DFT results

monoclinic BaTi(AsO4)2 in C2/m, no. 12 by r2SCAN meta-GGA → me*[010] 0.90 m₀, conduction-band effective mass along a 1.7 m₀
tetragonal Tl2BeSiTe4 in I-42m, no. 121 by r2SCAN+rVV10 → mn* parallel to the (001) plane 0.44 m₀, electron effective mass me* along the c direction 0.45 m₀
rhombohedral NiZrF6 in R-3, no. 148 by r2SCAN+U → mn* parallel to the (001) plane 33 m₀, electron effective mass me* along the c direction 26 m₀
triclinic NiCo2Mn3(PO4)6 in P1, no. 1 by r2SCAN+U → electron effective mass at 16° from [1−10] 1.1 m₀, conduction-band effective mass at 16° from the normal to the (001) plane 1.1 m₀, electron effective mass at 3° from [110] 1.2 m₀